According to optPBE-vdW, the (101) surface of MoFe4 (I4/m) (7.9 Å film) (remark: doubtful) has a density of states within about 0.2 eV of the Fermi energy of 0.975 states/eV per atom, a spin polarization ratio near the Fermi energy of -14.60 % and a largest single-site spin moment (m$_{max}$) of 2.560 Bohr magnetons.

At the HSE06 level, the tetragonal BaZn$_2$AsSb (100) surface (No. 129) (d$_{slab}$ = 7.3 Å) shows a density of states within about 0.2 eV of the Fermi energy of 0.304 states/eV per atom.